Relaxed structures from a DFT study of interstitial H near the interface of Al2O3 on In0.5Ga0.5As(110)

They can include metastable forms and reference structures, such as a clean host or a free molecule. Learned potentials proposed many of the starting structures, and made any amorphous part.

A periodic cell (Al120As108Ga60H9In48O180, net moment 1 μB), relaxed in HSE06:
525
Lattice="11.849 12.4576 0 -11.849 12.4576 0 0.4713 -0.3127 30.4117" pbc="T T T"
As 1.63 4.15 0.115
As 1.678 16.591 0.138
As 1.66 8.226 0.174
As -4.482 8.263 0.181
As 7.366 8.255 0.177
As 1.662 20.689 0.174
As -10.243 12.415 0.296
As 1.662 12.442 0.299
As -4.009 16.6 0.414
As 7.818 16.595 0.43
Ga 3.117 6.18 0.469
Ga 3.126 18.649 0.485
Ga -2.755 14.361 0.634
Ga 9.076 14.361 0.643
Ga -2.946 6.453 0.658
Ga -2.883 10.016 0.717
Ga 8.949 10.019 0.721
Ga -9.085 14.547 0.717
Ga -2.931 18.913 0.65
Ga -9.092 10.301 0.802
Ga 2.758 10.297 0.812
As -4.07 12.271 0.81
As 7.757 12.275 0.829
Ga 2.788 14.56 0.863
H -3.24 12.284 2.082
H 8.583 12.289 2.102
In 0.232 4.132 2.339
In 0.255 16.594 2.345
In 0.31 8.2 2.42
As -7.354 14.566 2.426
In 0.311 20.696 2.42
In -5.768 8.218 2.471
In 6.079 8.211 2.468
In -11.682 12.355 2.488
In 0.199 12.358 2.479
In -5.709 16.624 2.473
In 6.132 16.625 2.502
As -1.36 18.676 2.526
As -1.346 2.034 2.619
As -1.397 6.2 2.55
As 4.459 6.163 2.57
As -1.347 10.227 2.61
As -7.418 10.267 2.599
As 4.428 10.257 2.607
As -1.322 14.491 2.606
As 4.482 14.575 2.627
As 4.461 18.63 2.582
As -1.389 22.695 2.635
In -5.97 12.399 2.675
In 5.861 12.396 2.697
Ga -8.769 14.508 4.464
As -4.104 16.595 4.549
As 1.709 4.113 4.553
Ga 3.145 6.146 4.646
Ga -2.794 6.183 4.633
As -4.197 8.24 4.587
As 1.753 8.212 4.614
As 7.647 8.24 4.586
Ga -2.793 10.287 4.619
As -10.109 12.403 4.603
As -4.168 12.367 4.609
As 1.741 12.396 4.616
Ga -2.806 14.474 4.623
Ga 9.018 14.475 4.64
As 1.708 16.577 4.572
As 7.678 16.563 4.617
Ga -2.753 18.669 4.595
As 1.753 20.683 4.614
Ga -8.761 10.311 4.679
Ga 3.084 10.301 4.688
Ga 9.01 10.312 4.658
As 7.617 12.401 4.666
Ga 3.08 14.509 4.692
Ga 3.141 18.613 4.655
As -7.075 14.481 6.22
In -5.677 16.632 6.63
As -1.471 2.017 6.715
In 0.141 4.077 6.669
As 4.465 6.148 6.73
As -1.451 6.161 6.714
In -5.784 8.242 6.686
In 0.128 8.243 6.669
In 6.062 8.227 6.686
As -7.381 10.328 6.726
As -1.46 10.329 6.702
As 4.482 10.319 6.719
In -5.7 12.328 6.709
In -11.7 12.425 6.696
In 0.139 12.404 6.688
As -1.463 14.474 6.707
In 0.128 16.558 6.665
In 6.077 16.553 6.706
As -1.463 18.633 6.712
As 4.476 18.621 6.725
In 0.127 20.708 6.669
As -1.453 22.8 6.704
In 6.058 12.411 6.772
As 4.46 14.488 6.753
H -7.927 14.503 7.703
As 1.648 4.123 8.825
Ga -2.824 6.17 8.796
Ga 3.069 6.161 8.787
As -4.19 8.249 8.769
As 1.711 8.248 8.756
As 7.657 8.246 8.768
Ga -8.77 10.326 8.786
Ga -2.833 10.334 8.773
Ga 3.086 10.32 8.763
Ga 9.02 10.331 8.77
As -10.181 12.376 8.831
As -4.208 12.418 8.841
As 1.718 12.402 8.778
As 7.652 12.409 8.838
Ga -2.824 14.48 8.791
Ga 3.074 14.488 8.819
Ga 9.024 14.479 8.807
As -4.209 16.542 8.796
As 1.698 16.557 8.772
As 7.654 16.551 8.799
Ga -2.832 18.624 8.798
Ga 3.075 18.629 8.767
As 1.709 20.71 8.757
Ga -8.914 14.486 9.113
As 4.458 6.171 10.822
In -5.792 8.236 10.846
In 6.056 8.237 10.845
In 0.125 8.26 10.849
As -7.37 10.323 10.809
As -1.484 10.336 10.838
As 4.483 10.325 10.794
As 4.461 18.627 10.809
As -1.484 2.025 10.895
In 0.092 4.112 10.928
As -1.49 6.191 10.899
In -5.825 12.424 10.923
In 0.129 12.408 10.864
In 6.037 12.425 10.91
In 11.939 12.384 10.912
As -1.477 14.484 10.878
As 4.437 14.487 10.901
In -5.814 16.549 10.885
In 0.131 16.547 10.881
In 6.049 16.55 10.876
As -1.467 18.625 10.881
In 0.123 20.716 10.85
As -1.512 22.771 10.856
As -7.42 14.486 11.054
Ga 3.1 6.172 12.878
As 1.75 8.261 12.9
Ga -8.7 10.328 12.878
Ga 3.158 10.323 12.864
Ga 8.891 10.341 12.862
Ga -2.935 10.354 12.85
As 1.748 12.373 12.931
Ga -2.87 14.487 12.949
As 1.759 16.554 12.945
Ga 3.106 18.636 12.864
As 1.748 20.72 12.901
As 1.75 4.093 12.971
Ga -2.874 6.183 12.962
As -4.255 8.241 12.961
As 7.593 8.218 12.962
As -10.112 12.373 12.961
As -4.266 12.445 13.017
As 7.573 12.443 13.02
Ga 3.108 14.46 13.012
Ga 8.968 14.486 12.957
As -4.247 16.566 12.989
As 7.596 16.57 12.992
Ga -2.856 18.626 12.951
Ga -8.747 14.457 13.128
In 0.092 8.324 14.93
As -1.58 10.294 14.859
As -7.277 10.402 14.89
As 4.575 10.395 14.881
In 0 12.348 14.878
In 11.833 12.341 14.9
As -1.391 14.514 14.947
In 0.089 20.783 14.931
As -1.594 22.745 14.866
As -1.4 2.056 14.952
In 0.177 4.113 15.048
As -1.43 6.181 14.994
As 4.367 6.165 14.989
In 0.191 16.567 15.031
As -1.42 18.633 14.99
As 4.37 18.63 14.979
In -5.859 8.225 15.051
In 5.99 8.213 15.052
In -5.856 16.551 15.093
In 5.982 16.551 15.085
As -7.391 14.463 15.229
As 4.447 14.461 15.151
In -5.612 12.454 15.321
In 6.227 12.457 15.317
Ga 2.596 6.449 16.706
Ga -8.844 10.306 16.745
Ga 3.009 10.298 16.737
Ga 2.602 18.91 16.697
Ga -2.916 10.278 16.935
Ga 8.924 10.278 16.941
As -10.24 12.372 16.936
As 1.616 12.367 16.921
As 7.879 16.338 16.949
Ga -2.846 6.056 17.006
Ga 2.798 14.49 17.023
As -3.956 16.335 16.951
Ga -2.839 18.512 17.005
As 1.361 8.481 17.141
Ga -9.054 14.493 17.064
As 1.362 20.94 17.141
As -4.284 8.093 17.175
As 7.564 8.088 17.176
Ga -2.316 14.292 17.238
Ga 9.514 14.3 17.235
As 1.466 4.253 17.34
As 1.478 16.711 17.324
As -4.027 12.46 17.445
As 7.811 12.463 17.446
H -7.896 10.4 18.016
H 3.959 10.396 18.006
H -4.736 16.445 18.243
H 7.104 16.447 18.243
O 3.574 6.631 18.34
O -1.521 9.973 18.3
O 3.577 19.09 18.334
O -1.524 22.429 18.302
O -1.107 2.782 18.442
O -1.09 15.247 18.439
O -1.903 5.529 18.848
O -1.896 17.99 18.849
O -8.463 13.902 18.924
O 3.391 13.907 18.9
Al -0.564 4.39 19.056
O -1.388 12.908 19.069
O 10.452 12.902 19.084
O -6.877 16.514 19.15
O 4.976 16.515 19.146
Al -0.553 16.855 19.06
Al -0.867 11.323 19.222
Al 10.981 11.32 19.224
Al -9.762 12.587 19.304
Al 2.094 12.592 19.289
Al 3.785 5.279 19.417
Al 3.788 17.737 19.409
Al 3.856 7.844 19.581
Al -4.816 8.438 19.624
Al 7.032 8.437 19.625
O -6.691 9.021 19.588
O 5.158 9.021 19.588
Al 3.857 20.301 19.578
Al -2.117 9.094 19.737
O -3.807 9.865 19.697
O 8.04 9.864 19.696
O 0.793 11.167 19.735
Al -2.119 21.549 19.739
O 0.79 23.618 19.743
O -3.094 7.651 19.877
O -3.096 20.108 19.88
Al -0.707 1.793 19.957
Al -0.699 14.255 19.951
Al -7.836 15.136 20.011
Al 4.014 15.134 19.997
O -5.589 11.56 20.076
O 6.262 11.56 20.076
O 2.773 4.077 20.244
O 2.775 16.536 20.236
O 1.089 1.351 20.279
Al -2.857 6.018 20.256
Al -6.999 10.607 20.34
Al 4.851 10.608 20.339
O -8.655 11.271 20.264
O 3.197 11.276 20.256
O 1.096 13.812 20.269
Al -2.857 18.474 20.255
O 0.726 5.714 20.438
O 2.295 8.367 20.352
O 5.93 14.75 20.423
O -5.922 14.751 20.429
Al -5.62 16.468 20.408
Al 6.23 16.467 20.408
O 0.723 18.165 20.431
O 2.295 20.818 20.351
O -4.51 5.375 20.541
O 4.518 6.498 20.527
Al 1.886 10.104 20.543
O -4.509 17.832 20.542
O 4.519 18.954 20.522
Al 1.886 22.554 20.546
O -0.92 3.595 20.718
O -0.572 8.527 20.682
O -0.919 16.051 20.717
O -0.572 20.981 20.682
O -1.785 10.72 20.777
O 10.062 10.714 20.779
Al -3.758 11.19 20.775
Al 8.093 11.189 20.775
Al -5.541 13.125 20.769
Al 6.31 13.125 20.768
Al 0.79 7.395 20.913
Al 0.788 19.848 20.911
O -3.813 12.972 21.121
O 8.037 12.971 21.125
O -5.159 7.94 21.397
O 6.689 7.94 21.398
Al 1.653 4.616 21.499
Al 1.658 17.071 21.495
Al 5.928 6.315 21.612
Al 5.929 18.774 21.609
O -1.185 13.652 21.696
O 10.661 13.657 21.706
O -8.315 14.595 21.69
O 3.538 14.594 21.678
Al 1.841 1.784 21.802
Al 1.846 14.24 21.794
O -2.022 5.92 21.871
O -6.416 16.957 21.923
O 5.436 16.956 21.923
O -2.022 18.376 21.869
Al -0.673 9.935 21.983
Al -0.672 22.391 21.984
O -6.878 10.179 22.113
O 4.97 10.181 22.112
O -6.617 12.863 22.085
O 5.232 12.864 22.083
Al -1.633 4.186 22.236
O 1.185 9.954 22.158
Al -2.841 13.857 22.235
Al 9.003 13.859 22.241
Al -1.633 16.643 22.234
O 1.184 22.405 22.16
O -4.102 10.477 22.405
O 7.748 10.475 22.404
O 1.125 3.2 22.525
O 1.13 15.655 22.519
Al -5.402 9.248 22.553
Al 6.445 9.248 22.553
O -3.106 15.589 22.607
O 8.741 15.593 22.611
O 2.614 5.432 22.73
O 0.568 7.084 22.725
O 2.616 17.888 22.727
O 0.568 19.535 22.722
Al -1.221 7.144 23.003
O -10.444 12.958 22.973
O 1.408 12.956 22.962
Al -7.038 14.422 23.003
Al 4.812 14.422 22.998
Al -1.221 19.599 23.001
Al -0.387 12.872 23.059
Al 11.457 12.873 23.068
O 5.187 6.585 23.18
O -1.431 8.871 23.193
Al -7.099 11.6 23.243
Al 4.751 11.601 23.243
O 5.186 19.044 23.176
O -1.428 21.326 23.194
Al 4.31 5.023 23.342
O -0.814 11.234 23.298
O 11.035 11.233 23.299
Al 4.313 17.48 23.341
O -0.724 4.375 23.724
Al 1.957 9.66 23.722
O -2.914 12.886 23.714
O 8.936 12.886 23.718
O -0.72 16.832 23.719
Al 1.957 22.114 23.723
O 2.884 8.179 23.836
O 2.884 20.633 23.836
Al 1.957 6.617 23.921
O -5.407 14.417 23.89
O 6.443 14.418 23.888
Al 1.959 19.071 23.919
Al -3.903 11.382 23.958
Al 7.949 11.38 23.956
O 4.27 15.867 24.046
O -8.651 10.89 24.137
O 3.195 10.897 24.136
Al -4.254 15.746 24.108
Al 7.591 15.75 24.113
O -7.578 15.869 24.052
O -5.721 8.723 24.184
O 6.126 8.725 24.183
O -5.603 11.679 24.197
O 6.25 11.683 24.192
O -7.766 13.183 24.164
O 4.084 13.188 24.164
Al 0.46 2.987 24.304
Al 0.463 15.443 24.297
O -0.674 1.551 24.379
Al 4.518 7.643 24.407
O -0.672 14.008 24.369
Al 4.519 20.1 24.406
Al -9.508 13.021 24.495
Al 2.34 13.015 24.486
O -1.731 6.699 24.62
Al -1.137 10.035 24.601
O -4.914 17.201 24.65
O -1.729 19.154 24.619
Al -1.137 22.491 24.602
O 6.924 17.201 24.659
O 3.587 6.024 24.913
O 0.69 9.684 24.916
O 3.591 18.479 24.911
O 0.692 22.144 24.917
O 2.057 2.236 24.963
O -2.987 10.274 24.958
O 8.862 10.273 24.958
O 2.057 14.689 24.958
Al -2.345 13.73 25.223
Al 9.498 13.732 25.23
Al -0.619 5.329 25.263
Al -5.853 13.122 25.27
Al 5.999 13.123 25.27
O -3.031 15.365 25.346
Al -0.617 17.785 25.258
O 0.898 6.393 25.391
O 8.812 15.368 25.352
O 0.901 18.848 25.391
Al -8.163 15.246 25.584
Al 3.688 15.238 25.577
O 0.239 3.837 25.86
Al -5.303 8.497 25.901
Al 6.547 8.496 25.899
O 0.241 16.292 25.854
Al -8.53 11.021 25.972
Al 3.318 11.03 25.976
O 2.047 12.256 26.041
O -4.138 12.919 25.954
O 7.713 12.921 25.956
O -4.332 7.002 26.07
Al -2.583 7.02 26.148
O -7.036 8.169 26.125
O 4.816 8.165 26.126
O -9.785 12.262 26.053
O -4.328 19.459 26.066
Al -2.579 19.477 26.149
O -6.929 11.467 26.315
O 4.927 11.46 26.304
O -6.84 14.256 26.335
O 5.013 14.256 26.336
Al -5.001 17.758 26.278
Al 6.843 17.758 26.288
O -1.081 10.313 26.375
O -1.082 22.763 26.375
Al 3.775 5.609 26.642
Al 3.775 18.064 26.641
O 2.986 3.986 26.742
O 2.99 16.439 26.735
O -1.663 5.637 26.754
O 2.518 9.709 26.821
Al 0.651 9.945 26.768
Al -2.871 10.091 26.78
Al 8.978 10.089 26.782
O -1.655 18.096 26.753
O 2.517 22.165 26.824
Al 0.65 22.401 26.77
O -4.718 9.81 26.917
O 7.132 9.807 26.917
O -1.766 13.861 26.871
O 10.075 13.864 26.88
O 5.369 5.426 27.061
Al 1.177 6.816 27.135
Al -2.868 15.498 27.147
O 5.365 17.891 27.073
Al 1.178 19.27 27.137
Al 8.974 15.499 27.155
Al 1.32 16.121 27.25
Al 1.316 3.667 27.261
O -2.404 8.362 27.27
O -2.404 20.816 27.274
O 2.894 6.961 27.43
O 2.894 19.417 27.429
Al 3.732 8.564 27.513
O -4.12 16.755 27.473
O 7.719 16.752 27.485
Al 3.732 21.02 27.516
O 0.299 8.273 27.576
O 0.299 20.728 27.578
Al -6.094 10.727 27.686
Al 5.754 10.725 27.682
Al -3.931 12.792 27.716
Al 7.919 12.791 27.719
O 0.936 1.97 27.818
Al -10.09 12.776 27.832
Al 1.759 12.772 27.824
O 0.945 14.428 27.814
O 0.733 5.273 27.94
O 0.74 17.722 27.943
O 0.494 23.914 27.947
O -2.78 11.46 27.969
O 0.498 11.454 27.955
O 9.07 11.458 27.971
Al -6.883 13.666 28.077
Al 4.962 13.656 28.078
Al -0.77 1.849 28.235
O 3.396 12.999 28.236
Al -0.763 14.304 28.226
O -1.452 3.499 28.306
Al -1 5.202 28.339
O -5.567 12.328 28.292
O 6.283 12.324 28.29
O -8.461 13.044 28.272
O -3.807 14.438 28.265
O 8.036 14.437 28.273
O -1.445 15.954 28.298
Al -0.995 17.657 28.337
O -7.111 9.576 28.476
O 4.738 9.575 28.474
Al -1.189 8.245 28.604
Al -1.189 20.704 28.607
Al -1.13 11.473 28.768
Al 10.72 11.474 28.773
Al -4.89 15.771 28.848
Al 6.947 15.763 28.857
O -6.411 15.025 29.015
O 5.429 15.011 29.027
O -1.343 6.599 29.337
O -1.336 19.055 29.334
O -1.266 9.804 29.468
O -1.146 13.159 29.486
O 10.692 13.159 29.492
O -1.27 22.262 29.475
H 4.674 5.864 29.741
H 4.678 18.344 29.752
